DFT results

Within PBE0-D3(BJ) on r²SCAN+rVV10 geometries, the reaction Si-O + HF → Si-F + H-O of one molecule with one Si-O bond in amorphous SiO2 of ordinary density, built by bond switching (at one 1.62 Å bond picked for a low transition state, with the attacked Si bonded to 4 O, and the leaving O to 2 Si at an angle of 122° to the bond) (remark: barely checked against measurements; the glass is a bond-switching model; probably about 0.2 eV too low, to judge by coupled cluster on molecules; the attacked bond doesn't fully break) is found to have a barrier height ΔE‡ relative to the infinitely separated molecule and glass of 0.27 eV and an activation energy E_a from the lowest-energy pre-reaction state at the bond of 0.65 eV.